DFT results

Task: estimate the PBE0 result for the La_Hf–Ba_Hf complex in monoclinic HfO2 (P21/c) (remark: the host may rearrange around Ba_Hf–La_Hf(-1); the host may rearrange around Ba_Hf(0)).
Answer: association energy for (Ba_Hf-La_Hf) (q = -1) from Ba_Hf (q = 0) + La_Hf (q = -1) (positive = bound) 0.25 eV